compound	case	functional	remark	result
a free-standing (001) film of 8 cation layers cut from polar orthorhombic (Pca21) Hf0.5Zr0.5O2	polar axis c, Hf and Zr in alternate planes, with 2 H2O taken up on each face and 1 × (H⁺ taken off on the positive face and H⁺ added on the negative face) per 26 Å² cell	HSE06 on r²SCAN+rVV10 geometries	this method missed its lab check; sensitive to the arrangement of H; the k-mesh can miss a band edge	bulk-based ionization potential (IP) of the positive polar face 6.91 eV; E_vac − E_VBM(bulk) at the negative polar surface 6.02 eV
polar o-phase (Pca21) ZrO2 (101) film with 8 layers of metal ions and vacuum on both sides	c is the polar axis, O adatoms bound as peroxide, 3 per 37 Å² on each surface	one-shot HSE06 on r²SCAN+rVV10 orbitals and geometries	this method missed its lab check; the k-mesh can miss a band edge	bulk-based ionization potential (IP) of the positive polar face 7.82 eV; E_vac − E_VBM(bulk) at the negative polar surface 9.77 eV
antipolar Pbca HfO2 (100) slab in vacuum (6 cation layers)	ε_∥ = +3% (biaxial), both faces clean, (hkl) in the 10.0 × 5.2 × 5.0 Å setting	r²SCAN+rVV10	the same calculation in HSE06 missed its lab check; it may have no barrier to the lower form; only metastable; the k-mesh can miss a band edge	average bulk-referenced IP of the two surfaces 8.06 eV
unsupported (110) slab of rutile TiO2 (space group P42/mnm) containing 4 cation layers	2×1 slab model with a 38 Å² cross section, 4 H2O added to each of its two faces	r²SCAN+rVV10	the same calculation in HSE06 missed its lab check; some molecules are loosely bound and turn easily; sensitive to the arrangement of H; the k-mesh can miss a band edge	average bulk-referenced IP of the two surfaces 6.45 eV
unsupported (100) slab of rutile GeO2 (space group P42/mnm) containing 4 cation layers	pristine surface	r²SCAN+rVV10	not checked against measurements; the k-mesh can miss a band edge	VBM depth below the mean vacuum level of the two faces 8.86 eV; depth of the conduction band minimum below the vacuum level, averaged over both faces 5.91 eV; theoretical bandgap energy (counting any surface states) 2.95 eV